Calculated properties

[optB88-vdW//rev-vdW-DF2] the reaction Mo(OH)* + H* → Mo* + H2O* on Si-terminated Mo5Si3(110) (remark: the same calculation in rev-vdW-DF2 missed its lab check; probably too high; only an estimate, as no saddle converged): E_TS − E_IS, with the reactants adsorbed separately as the initial state = 1.95 eV
[HSE06] an O vacancy holding one H in amorphous In-Zn oxide (In:Zn = 5:1), mean over sites, Fermi level at the conduction band minimum, against ½O2 and ½H2 (remark: a learned potential made the glass; not checked against measurements; some of its traps are shallow in r2SCAN, and may ionise in a larger cell): formation energy at charge -1 = 4.64 eV
[a collision-limit estimate on CCSD(T)//PBE0-D3(BJ)] gas-phase reaction Ti(MeCp)H3 → Ti(MeCp)H2 + H (remark: not checked against measurements): log10 of the upper limit to the high-pressure-limit rate constant (s⁻¹) at 200 °C = -9.9, log10 of the upper limit to the high-pressure-limit rate constant (s⁻¹) at 300 °C = -5.1, log10 of the upper limit to the high-pressure-limit rate constant (s⁻¹) at 400 °C = -1.7
[r²SCAN-D4//ωB97X-D3(BJ)] gas-phase dissociation tBuNHNH2 → (CH3)3CNNH2 + H, parent molecule: tert-butylhydrazine (remark: not checked against measurements): BDE at 0 K = 3.13 eV
[r²SCAN + T-matrix and Boltzmann transport] ZnInGaO4 (space group R3m, no. 160), Sb-on-Ga substitution, ordered structure, neutral defects, concentration 1 × 10²⁰ cm⁻³, directionally averaged (remark: this method missed its lab check; the real, disordered material conducts heat much less well; rough, as an atom is too loosely held to be harmonic): phonon thermal conductivity at 300 K with the defect's mass mismatch but unchanged force constants = 23.8 W m-1 K-1, LTC at 300 K with the defect modelled solely by changes in interatomic force constants = 14.7 W m-1 K-1
[r²SCAN] amorphous indium gallium zinc oxide with an atomic ratio of In:Ga:Zn = 1:2:1, 18 Zn atoms, undefected host, quenched structure no. 4 (remark: not checked against measurements; a learned potential made the glass): σ of the initial-state Zn 1s CLS over atoms = 0.29 eV, lowest initial-state Zn 1s BE shift relative to the site average = -0.56 eV, highest Zn 1s binding energy shift from the atoms' average in the initial-state approximation = 0.46 eV
[PBE0-D3(BJ)/SMD//B3LYP-D4 with no outer waters] the aqueous equilibrium [Pb(H2O)6]²⁺ + Cl⁻ ⇌ [PbCl(H2O)3]⁺ + 3 H2O (remark: the same calculation in ωB97M-V/SMD missed its lab check; the method's mean absolute error on like measurements is 8.8 log units): log K for binding at 25 °C = 11.6
[r²SCAN+rVV10] β-Si3N4(0001) with 6.0 surface NH2 and 6.0 surface NH species per square nanometre, reaction N-Hf(NH2)2(NMe2)* + NH3 → N-Hf(NH2)3* + HNMe2 (co-reactant's ligand exchange; following N-H* + Hf(NMe2)4 → N-Hf(NMe2)3* + HNMe2 and then N-Hf(NMe2)3* + NH3 → N-Hf(NH2)(NMe2)2* + HNMe2 and then N-Hf(NH2)(NMe2)2* + NH3 → N-Hf(NH2)2(NMe2)* + HNMe2; the grafted Hf is bonded to one N, one NH and one NH2 of the surface), 1.50 nm² simulation cell: Bader partial charge of the reacting hafnium atom at the transition state = 2.53 e, Bader partial charge of the reacting hydrogen atom at the transition state = 0.49 e
[LAK on r²SCAN geometries] amorphous indium gallium zinc oxide with an atomic ratio of In:Ga:Zn = 1:3:2, Zn atom (bonded to 4 O; 3.76 Å from the defect) at an O vacancy (charge +2; the missing O was bonded to 1 Ga and 2 Zn; nearest metals Zn at 2.4 Å, Zn at 2.6 Å, Ga at 2.8 Å, Ga at 3.4 Å and Ga at 3.4 Å) (remark: such values missed their lab check; a learned potential made the glass): C_Q(⁶⁷Zn) = 22.2 MHz
[r²SCAN+rVV10] otherwise clean silicon(001)-2×1, strained by +3.0% in-plane, reaction Cl* + H* → HCl(g) (recombinative desorption) at the two atoms of one dimer (Si-Cl and Si-H), 2.51 nm² simulation cell (remark: this method missed its lab check on barriers; a bare dimer is flat rather than buckled in some state; no saddle was found; on this stretched face a flat dimer may be lower): E_a = 2.94 eV
[r²SCAN] fcc Al, Al-vacancy-assisted migration of Al-site Ag, path: the lowest for long-range travel: activation energy for migration = 0.76 eV
[harmonic transition-state theory on rev-vdW-DF2] the reaction MoO(CH3)F3* → MoOF3* + CH3* on Mo(110) (remark: this method missed its lab check on barriers): log10 of the forward rate constant in s⁻¹ at 200 °C = 10.7, log10 of the forward rate constant in s⁻¹ at 300 °C = 11.2, log10 of the forward rate constant in s⁻¹ at 400 °C = 11.5, log10 of the reverse reaction rate per site in s⁻¹ at unit coverages and 300 °C = 4.3
[rev-vdW-DF2] adsorbed N2 on bare Rh(111), undissociated, 1.01 molecules/nm²: shortest adsorbate–surface N–Rh distance = 1.93 Å
[r²SCAN-D4//ωB97X-D3(BJ)] gaseous Mg(NCO)2, name: bis(isocyanato)magnesium (remark: not checked against measurements): first vertical ionization energy = 9.78 eV, adiabatic ionization potential = 9.86 eV, VEA = 0.61 eV, adiabatic electron affinity (EA_a) = 1.35 eV, E(neutral) − E(anion) at the anion's equilibrium geometry = 2.18 eV
[rev-vdW-DF2] SiBr4 adsorbed on Si/Ti-terminated C54-TiSi2(131) (axes a < b < c) (remark: this method missed its lab check on binding energies; a pose with a barely broken bond is lower; some starts fell apart, so it may be short-lived): adsorption Gibbs free energy ΔG_ads(T, p) at T = 200 °C and p = 10 Pa, harmonic approximation = 0.21 eV, adsorption Gibbs free energy ΔG_ads(T, p) at T = 300 °C and p = 10 Pa, harmonic approximation = 0.44 eV, adsorption Gibbs free energy ΔG_ads(T, p) at T = 400 °C and p = 10 Pa, harmonic approximation = 0.67 eV
[HSE06 on r²SCAN+rVV10 geometries] free-standing ZrO2 slab (parent phase: polar orthorhombic Pca21, orientation: (010), cation layers: 6), P ∥ c, 2 × (O → 2 F) per face, 27 Å² cell (remark: not checked against measurements; it may have no barrier to the lower form; only metastable): E_surf (mean of both faces, relative to the crystal and free HF and H2O at 0 K) = -1.00 J/m^2, energy with respect to the bulk monoclinic (P21/c) phase and isolated HF and H2O molecules at 0 K = -216.2 meV per cation, E(products) − E(reactants) per O replaced by 2 F when the clean slab reacts with HF and liberates H2O = -2.297 eV, magnitude of the vacuum-level offset between the two faces = 1.96 eV, change in ionization potential relative to the bare film (from the bulk VBM, averaged over both surfaces) = 1.28 eV
[r²SCAN] Y on Ti's site in amorphous Ti42C17N41, mean over sites (remark: not checked against measurements; a learned potential made the glass; some hops differ from the host atom's; sites were chosen for an easy hop of the host's atom): binding energy with an adjacent titanium vacancy, positive when binding is favorable = 0.94 eV
[rev-vdW-DF2//r²SCAN+rVV10] bare Ru(0001), reaction TiI4 → TiI3* + I*, 1.01 nm² cell (remark: not checked against measurements; other bonds change too): reaction energy before product desorption, relative to the separated reactants = -5.82 eV
[rev-vdW-DF2] the reaction SiH3N(CH3)2* → SiH2N(CH3)2* + H* on Si-terminated PtSi(011) (axes b < a < c) (remark: not checked against measurements): reaction energy for separately adsorbed reactants and products = -1.08 eV
[r²SCAN ΔSCF on r²SCAN+rVV10 geometries] bare Ir(111), Cl atom (bonded to 3 Ir of the surface; one of 2 alike) of the adsorbed product of the step MoO2Cl* → MoO2* + Cl* (earlier: MoO2Cl2 dissociates at its bond to Cl), coverage 0.98 per nm² (remark: its lab check passed, but had no case like this; the product may have lower forms): Cl 2p3/2 BE (vs. E_F, one-point calibration to experiment) = 198.70 eV
[r²SCAN+rVV10] OH-terminated amorphous SiO2 (4.1 OH nm⁻²), reaction O-H* + AlMe2(OiPr) → O-AlMe(OiPr)* + CH4 (AlMe2(OiPr) = isopropoxodimethylaluminium) at a full inhibitor layer of (dimethylamino)trimethylsilane (bound by SiMe3(NMe2) + H* → SiC3H9* + C2H7N; 2.8 per nm²), less one molecule per cell,, 1.45 nm² periodic slab model (remark: an unconfirmed saddle; one patch of a glass that a learned potential made; the slab has a lower form): TS bond length of the reacting H–C pair = 1.55 Å, TS bond length of the reacting Al–O pair = 1.89 Å, TS bond length of the reacting O–H pair = 1.16 Å, TS bond length of the reacting Al–C pair = 2.06 Å
[ωB97X-D3(BJ)] gaseous In(OAc)3, name: tris(acetato)indium: In(center)–O(ligand) distance = 2.189 Å, smallest O–In–O valence angle = 60 °, maximum bond angle θ(O-In-O) = 152 °
[harmonic transition-state theory on RPBE//rev-vdW-DF2] surface reaction CH3CHCH2_ads → CH2CHCH2_ads + H_ads on single-crystal Co(0001): log10 of the forward rate constant in s⁻¹ at 200 °C = 6.5, log10 of the forward rate constant in s⁻¹ at 300 °C = 7.6, log10 of the forward rate constant in s⁻¹ at 400 °C = 8.4, log10 of the reverse reaction rate per site in s⁻¹ at unit coverages and 300 °C = 6.7, log10 of the reactive sticking coefficient at 300 °C = -9.4
[r²SCAN] V_O–N complex near the a-Al2O3/a-SiO2 interface, in the amorphous Al2O3, 1.2 Å away from interface 1 (remark: one site in one model; a nearby site is lower; a lower state of another sort isn't counted; includes a wider rearrangement of the stack; a lower structure may be missing; not checked against measurements): DFT reaction energy of passivation against N2 molecules, E_F at mid-gap in amorphous Al2O3 (negative values exothermic) = -1.10 eV, ΔE of the reaction defect + NH3 → passivated defect + 3/2 H2 at E_F = midgap of amorphous Al2O3 (ΔE < 0 exothermic) = -0.11 eV
[PBE0-D3(BJ)//ωB97X-D3(BJ)] the gas-phase dissociative ionization e⁻ + LiMe → Li + CH3⁺ + 2 e⁻ (remark: not checked against measurements): minimum energy thermochemically required for the reaction at 0 K = 11.83 eV
[r²SCAN+rVV10] Pca2₁ Hf0.5Zr0.5O2 with 3.12% Zn on cation sites, compensated by vacancies on 1.56% of O sites, (111) film, -2% epitaxial strain, one Zr16Hf15ZnO63 SQS supercell: average Born effective charge of Zn = 2.41 e, average Born effective charge of Hf = 5.22 e, average Born effective charge of Zr = 5.31 e, average Born effective charge of O = -2.63 e
[RPBE + defect scattering theory] TaSi2 (space group P6222), Ni on Ta's site (remark: not checked against measurements): average residual resistivity per at.% over crystal directions, dilute limit = 83.4 μΩ cm per at.%
[HSE06 on r²SCAN geometries] amorphous Ga-Zn-O with Ga:Zn = 1:2, 84 O atoms, undefected host, quenched structure no. 2 (remark: such values missed their lab check; a learned potential made the glass): mean absolute ¹⁷O quadrupolar coupling constant C_Q over all sites = 3.81 MHz, ¹⁷O QCC C_Q (mean magnitude over the 39 oxygen atoms coordinated to 3 metal centers) = 5.01 MHz, ¹⁷O QCC C_Q (mean magnitude over the 44 oxygen atoms coordinated to 4 metal centers) = 2.72 MHz
[r²SCAN+rVV10] BaTiO3 (perovskite, 8 f.u. cell, 5 Sn in place of Ti), one quasi-random cell, stress-free, space group Amm2, pseudocubic axes a ≤ b ≤ c (remark: not checked against measurements; includes local shifts around the defects): average polar displacement of Ti along a = 0.000 Å, average b-axis polar displacement of titanium atoms = 0.094 Å, site-averaged Ti polar displacement δ_c = 0.094 Å, point-charge polarization with formal ionic charges = 7.7 μC/cm2
[GGA-PBEsol] Ir_5 cluster on the bare WC(0001) surface with W as the outermost layer, lowest-energy geometry found, no chemical reaction with the support (remark: the same calculation in r2SCAN+rVV10 missed its lab check; a larger cell may hold a lower, longer shape): average adatom–adatom binding energy per atom of the cluster, isolated-adatom reference (positive = attractive) = 0.27 eV, detachment energy of one atom to an isolated adatom = 0.37 eV, energy per metal atom referenced to the bulk phase of the metal = -0.01 eV, average energy per atom needed to remove all atoms of the cluster from the surface to vacuum as free atoms = 8.38 eV, energy to split into supported clusters of 3 and 2 atoms = 0.70 eV
[PBE0-D3(BJ)//ωB97X-D3(BJ)] the gas-phase abstraction TiI4 + CH3 → TiI3 + CH3I (remark: the same calculation in ωB97M-V missed its lab check on transition metals' reaction enthalpies): enthalpy of reaction at 298 K = -8.6 kJ mol⁻¹
[r²SCAN with semicore states] amorphous indium gallium zinc oxide with an atomic ratio of In:Ga:Zn = 5:1:6, In atom (bonded to 5 O at 2.04 to 2.24 Å), undefected host, quenched structure no. 3 (remark: such values missed their lab check, which had only other elements; a learned potential made the glass): indium-115 quadrupolar coupling C_Q = -153 MHz